| Formula | System | Functional | Remark | Result |
|---|---|---|---|---|
| OH/H-terminated Si<sub>0.5</sub>Ge<sub>0.5</sub>(100) (Si-OH and Ge-H on every dimer, alternating from side to side along the row) | reaction Ru(EtCp)2 → Ru(EtCp)* + EtCp* (with further changes of bonds, opening one of the surface's Si-Ge bonds; Ru(EtCp)2 = bis(ethylcyclopentadienyl)ruthenium), A = 1.22 nm² per cell | r2SCAN+rVV10 | one random arrangement of the alloy | lower bound on the magnitude of the imaginary vibrational frequency at the transition state 95 1/cm |
| bare Cu(111) versus α-cristobalite SiO2(101) with 4.9 OCH3 per nm² | initial uptake of HfCl4 with no inhibitor, precursor at 10 Pa | transition-state theory on optB88-vdW//r2SCAN+rVV10 (no better than guessing on published processes) | r2SCAN+rVV10 missed its lab check on sticking probabilities; first steps on ideal surfaces, not a film's selectivity; the limits are for a further step that takes 1 s or no time; this approach missed its lab check on selectivity; uptake on methoxylated cristobalite may be too high | lower limit of log10 of the uptake rate on Cu(111) over that on methoxylated cristobalite (150 °C) 2.7; lower limit of log10 of the uptake rate on Cu(111) over that on methoxylated cristobalite (250 °C) 0.2; lower limit of log10 of the uptake rate on Cu(111) over that on methoxylated cristobalite (350 °C) -1.4; upper limit of log10 of the uptake rate on Cu(111) over that on methoxylated cristobalite (150 °C) 25.1; upper limit of log10 of the uptake rate on Cu(111) over that on methoxylated cristobalite (250 °C) 23.9; upper limit of log10 of the uptake rate on Cu(111) over that on methoxylated cristobalite (350 °C) 23.1 |
| Ru(0001) at full monolayer H* coverage on fcc sites | reaction MoF6 → MoF5* + F*, A = 1.01 nm² per cell | RPBE//r2SCAN+rVV10 | r2SCAN+rVV10 missed its lab check on barriers; the saddle may be that of another motion | apparent activation energy relative to the separated reactants 1.79 eV |
| amorphous Al2O3 with 7.2 OH per nm² | reaction O-H* + SiMe2(C2H4CF3)(NMe2) → O-SiMe2(C2H4CF3)* + HNMe2 (SiMe2(C2H4CF3)(NMe2) = (dimethylamino)dimethyl(3,3,3-trifluoropropyl)silane), 1.11 nm² cell, gas at 10 Pa | transition-state theory on ωB97M-V//r2SCAN+rVV10 | not checked against measurements; one patch of a glass that a learned potential made; the slab has a lower form | k<sub>B</sub> T² d ln k<sub>des</sub>/dT for the gaseous product at 250 °C 0.67 eV; log10 of the desorption rate constant of the gaseous product in s⁻¹ at 250 °C 10.7 |
| clean TiN(100) | reaction TiI4 → TiI3* + I* at a full inhibitor layer of butanethiol (bound by BuSH → C4H9S* + ½ H2; 5.6 per nm²), less one molecule per cell,, 1.78 nm² slab cell, gas phase at 10 Pa | transition-state theory on r2SCAN+rVV10 | not checked against measurements; the inhibitors move aside, over an unknown barrier; the reference layer relaxed to a lower form; with estimated vibrations | Arrhenius activation energy for reaction from the adsorbed state (400 °C) 1.05 eV; log10 of the prefactor of the reaction from the adsorbed state in s⁻¹ at 400 °C 12.3; log10 of the forward rate constant from the adsorbed state (s⁻¹) at 400 °C 4.5; log10 k<sub>r</sub> (reverse reaction, k<sub>r</sub> in s⁻¹) at 400 °C 8.7; log10 of the site-normalized forward reaction rate in s⁻¹ at 400 °C, treating the reaction as irreversible -5.6 |
| germanium (100) surface, 2×1 dimer reconstruction, with one hydrogen atom on each dimer atom | reaction Ge-H* + RuO4 → Ge-(RuO4·H)*, 1.28 nm² slab cell, gas phase at 10 Pa | transition-state theory on rev-vdW-DF2//r2SCAN+rVV10 | this method missed its lab check on sticking probabilities; a lower path may exist; an electron probably moves on adsorption; the path was followed in a higher electronic state | Arrhenius activation energy for reaction from the adsorbed state (250 °C) 0.10 eV; log10 of the forward rate constant from the adsorbed state (s⁻¹) at 250 °C 11.6 |
| a-HfO<sub>2</sub>/O-MoH(C<sub>5</sub>H<sub>5</sub>)<sub>2</sub>* with 6.7 OH nm⁻², formed via O-H* + MoCp2H2 → O-MoH(C<sub>5</sub>H<sub>5</sub>)<sub>2</sub>* + H<sub>2</sub> | H2 adsorbed, 1.19 nm² slab cell, gas phase at 10 Pa | transition-state theory on r2SCAN+rVV10 | not checked against measurements; one patch of a glass that a learned potential made; the reference surface relaxed to a lower form | log10(equilibrium coverage) of the molecularly adsorbed species at 250 °C, as a fraction of sites and with reactions neglected -7.9 |
| a-Si<sub>3</sub>N<sub>4</sub> surface bearing 4.3 NH<sub>2</sub> groups and 4.3 NH groups per nm² | reaction [C2H4S2]H* + Ru(EtCp)2 → [C2H4S2]Ru(EtCp)* + EtCpH (Ru(EtCp)2 = bis(ethylcyclopentadienyl)ruthenium) at a full inhibitor layer of 1,2-ethanedithiol (bound by ethanedithiol + NH2* → C2H5S2* + NH3; 3.4 per nm²), 1.16 nm² slab cell, gas phase at 10 Pa | transition-state theory on HSE06-D3(BJ)//r2SCAN+rVV10 | not checked against measurements; crowded by its periodic images; its edge-sharing tetrahedra may be unusually reactive; one patch of a glass that a learned potential made; the reference layer relaxed to a lower form; the slab has a lower form; with estimated vibrations | base-10 logarithm of the per-site net rate in s⁻¹ at 150 °C, assuming no competing reactions -13.2; base-10 logarithm of the per-site net rate in s⁻¹ at 250 °C, assuming no competing reactions -10.8; base-10 logarithm of the per-site net rate in s⁻¹ at 350 °C, assuming no competing reactions -9.2 |
| OH-terminated 4H-SiC(0001) (one OH per surface Si atom) | reaction O-H* + Hf(MeCp)2Me(OMe) → O-Hf(MeCp)2Me* + MeOH (Hf(MeCp)2Me(OMe) = methoxo(methyl)bis(methylcyclopentadienyl)hafnium), 0.98 nm² slab cell, gas phase at 10 Pa | transition-state theory on HSE06-D3(BJ)//r2SCAN+rVV10 | r2SCAN+rVV10 missed its lab check on sticking probabilities; on the hexagonally stacked one of this polytype's two terraces; with estimated vibrations | log10 of the forward rate constant from the adsorbed state (s⁻¹) at 250 °C -5.8 |
| Co (0001), bare | reaction Hf(OiPr)4 → Hf(OiPr)3* + OiPr* (Hf(OiPr)4 = tetraisopropoxohafnium), A = 1.47 nm² per cell | optB88-vdW//r2SCAN+rVV10 | not checked against measurements | ΔE<sub>rxn</sub> (separated reactants → adsorbed products, surface annealed) -2.44 eV |
| Cu (111), bare | reaction Ru(EtCp)2 → C14H17Ru* + H* (by C-H scission; Ru(EtCp)2 = bis(ethylcyclopentadienyl)ruthenium) at a full inhibitor layer of thiophene (bound by thiophene → C4H3S* + ½ H2; 4.7 per nm²), less one molecule per cell,, 1.48 nm² slab cell, gas phase at 10 Pa | transition-state theory on rev-vdW-DF2//r2SCAN+rVV10 | not checked against measurements; assumes that the H is carried off; with estimated vibrations | base-10 logarithm of the per-site net rate in s⁻¹ at 150 °C, assuming no competing reactions -12.6; base-10 logarithm of the per-site net rate in s⁻¹ at 250 °C, assuming no competing reactions -10.3; base-10 logarithm of the per-site net rate in s⁻¹ at 350 °C, assuming no competing reactions -8.7 |
| W (110), bare | reaction MoOCl4 → MoOCl3* + Cl* at a full inhibitor layer of butanethiol (bound by BuSH → C4H9S* + ½ H2; 6.1 per nm²), less one molecule per cell,, A = 1.48 nm² per cell | optB88-vdW//r2SCAN+rVV10 | not checked against measurements; from a constrained structure, not a true saddle; other bonds change too; the inhibitors move aside, over an unknown barrier; the reference layer relaxed to a lower form | apparent activation energy relative to the separated reactants -3.36 eV; ΔE‡ (from the adsorbed state) 0.24 eV |
| bare Ir(111) | inhibitor layer of (dimethylamino)trimethylsilane (bound by SiMe3(NMe2) → SiC5H14N* + ½ H2), 1.59 nm² cell, 0.6 molecules per nm² | r2SCAN+rVV10 | - | E<sub>vac</sub> − E<sub>F</sub> 4.56 eV |
| model of the native oxide film on cobalt, wurtzite CoO(0001) with bridging OH at a surface density of 5.7 nm⁻² | tricarbonyl(trimethylenemethane)ruthenium adsorbed on a full inhibitor layer of butylphosphonic acid (bound by BuPO3H2 → PC4H10O3* + H*; 2.8 per nm²), less one molecule per cell,, A = 1.40 nm² per cell | r2SCAN+rVV10 | - | d(H_ads–O_surf), shortest 2.40 Å; z-position of the precursor Ru relative to the top heavy atom of the undisturbed layer -1.5 Å; sum of the Bader net atomic charges over the adsorbed molecule -0.02 e |
| Si(100)-(2×1), with one H on each dimer atom, carrying the product of Si-H* + Ru(cymene)(chd) → Si-Ru(cymene)(chd·H)* | H2 adsorbed, A = 1.18 nm² per cell | transition-state theory on ωB97M-V//r2SCAN+rVV10 | not checked against measurements; the precursor's own reaction is doubtful | Arrhenius activation energy of molecular desorption at 250 °C 0.00 eV; log10 of the rate coefficient for molecular desorption in s⁻¹ at 150 °C 11.9; log10 of the rate coefficient for molecular desorption in s⁻¹ at 250 °C 11.9; log10 of the rate coefficient for molecular desorption in s⁻¹ at 350 °C 11.9; log10 of the rate coefficient for molecular desorption in s⁻¹ at 450 °C 11.9 |
| methylated a-SiO<sub>2</sub> (SiOCH model) with 2.8 Si-CH<sub>3</sub> and 1.4 OH per nm² | reaction O-H* + Si(NCO)4 → O-Si(NCO)3* + HNCO at a full inhibitor layer of (dimethylamino)trimethylsilane (bound by SiMe3(NMe2) + H* → SiC3H9* + C2H7N; 0.7 per nm²), 1.45 nm² slab cell, gas phase at 10 Pa | transition-state theory on ωB97M-V//r2SCAN+rVV10 | not checked against measurements; one patch of a glass that a learned potential made; the slab may have a lower form; with estimated vibrations | Arrhenius activation energy for reaction from the adsorbed state (250 °C) 1.77 eV; log10 of the forward rate constant from the adsorbed state (s⁻¹) at 250 °C -6.0; log10 k<sub>r</sub> (reverse reaction, k<sub>r</sub> in s⁻¹) at 250 °C -4.9; k<sub>B</sub> T² d ln k<sub>des</sub>/dT for the gaseous product at 250 °C 0.27 eV; log10 of the desorption rate constant of the gaseous product in s⁻¹ at 250 °C 12.7; log10 γ (γ = reaction probability per collision) at 250 °C -17.1 |
| bare TiSi<sub>2</sub> (C54) (001) | (benzene)(1,3-cyclohexadiene)ruthenium adsorbed, 1.57 nm² slab cell, gas phase at 10 Pa | transition-state theory on rev-vdW-DF2//r2SCAN+rVV10 | not checked against measurements; the adsorbed molecule has a nearly broken bond; the slab has a lower form | log10(equilibrium coverage) of the molecularly adsorbed species at 250 °C, as a fraction of sites and with reactions neglected 0.0 |
| Mo (110), bare | reaction Si(OH)(OtBu)3 → Si(OH)(OtBu)2* + OtBu* (Si(OH)(OtBu)3 = tris(tert-butoxy)(hydroxy)silane) at a full inhibitor layer of aniline (bound by aniline → C6H6N* + ½ H2; 2.6 per nm²), less one molecule per cell,, 1.54 nm² slab cell, gas phase at 10 Pa | transition-state theory on r2SCAN+rVV10 | not checked against measurements; with estimated vibrations | log10 of the prefactor of the reaction from the adsorbed state in s⁻¹ at 250 °C 11.8; log10 of the forward rate constant from the adsorbed state (s⁻¹) at 250 °C -11.5 |
| amorphous WO3 with 4.1 OH per nm² (a model of tungsten's native oxide), carrying the product of O-H* + Ru(EtCp)(NC4H4) → O-Ru(EtCp)* + pyrrole | reaction Ru(EtCp)* + H2 → RuH(EtCp)* + H* (with that H on an atom that held the fragment), A = 1.46 nm² per cell | r2SCAN+rVV10 | not checked against measurements; one patch of a glass that a learned potential made; the reference surface relaxed to a lower form | apparent activation energy relative to the separated reactants 0.91 eV; reaction energy before product desorption, relative to the separated reactants 0.32 eV |
| bare Pnma-NiSi(010) (b < a, c) | reaction Hf(NEtMe)4 → C12H31HfN4* + H* (by C-H scission; Hf(NEtMe)4 = tetrakis(ethylmethylamido)hafnium), A = 2.26 nm² per cell | RPBE//r2SCAN+rVV10 | r2SCAN+rVV10 missed its lab check on barriers; the slab has a lower form | ΔE‡ (from the adsorbed state) 1.10 eV; apparent activation energy relative to the separated reactants 2.03 eV |
| AlN(0001) with every outermost Al atom capped by NH<sub>2</sub> or NH<sub>3</sub> in a 3:1 ratio, after MoOF<sub>4</sub> reacts at N-H* to give N-MoOF<sub>3</sub>* and HF | reaction MoOF3* + H2 → MoHF3(OH)*, 1.00 nm² slab cell, gas phase at 10 Pa | transition-state theory on ωB97M-V//r2SCAN+rVV10 | not checked against measurements; the adsorbed and transition states count from slightly different forms of the surface; the polar slab has an unscreened field; the precursor's own reaction is doubtful; the reference surface relaxed to a lower form; with estimated vibrations | log10 of the forward rate constant from the adsorbed state (s⁻¹) at 250 °C -8.5 |
| hydroxylated wurtzite ZnO(0001) (5.6 bridging OH/nm²) | reaction [C6H5N]H* + Hf(NMe2)4 → [C6H5N]Hf(NMe2)3* + HNMe2 (Hf(NMe2)4 = tetrakis(dimethylamido)hafnium) at a full inhibitor layer of aniline (bound by aniline + OH* → C6H6N* + H2O; 4.9 per nm²), 1.44 nm² slab cell, gas phase at 10 Pa | transition-state theory on rev-vdW-DF2//r2SCAN+rVV10 | not checked against measurements; from a constrained structure, not a true saddle; the polar slab has an unscreened field; with estimated vibrations | log10 of the forward rate constant from the adsorbed state (s⁻¹) at 250 °C -66.2 |
| clean NiAl(110) | reaction [C6H6N]* + MoO2Cl2 → Cl* + [C6H6N]MoO2Cl at a full inhibitor layer of aniline (bound by aniline → C6H6N* + ½ H2; 4.3 per nm²), A = 0.92 nm² per cell | rev-vdW-DF2//r2SCAN+rVV10 | not checked against measurements; from a constrained structure, not a true saddle; the top may be a constrained point on the way into the layer | apparent activation energy relative to the separated reactants 1.17 eV |
| a-MoO<sub>3</sub> with 4.1 OH/nm² (Mo native oxide model) | reaction C4H12NOSi* + H2 → C4H13NOSi + H* at a full inhibitor layer of bis(dimethylamino)dimethylsilane (bound by SiMe2(NMe2)2 + H* → SiC4H12N* + C2H7N; 2.0 per nm²), 1.46 nm² slab cell, gas phase at 10 Pa | transition-state theory on rev-vdW-DF2//r2SCAN+rVV10 | r2SCAN+rVV10 missed its lab check on layers' densities and losses; one patch of a glass that a learned potential made; with estimated vibrations | base-10 logarithm of the per-site net rate in s⁻¹ at 150 °C, assuming no competing reactions -18.6; base-10 logarithm of the per-site net rate in s⁻¹ at 250 °C, assuming no competing reactions -14.3; base-10 logarithm of the per-site net rate in s⁻¹ at 350 °C, assuming no competing reactions -11.4; base-10 logarithm of the per-site net rate in s⁻¹ at 450 °C, assuming no competing reactions -9.2 |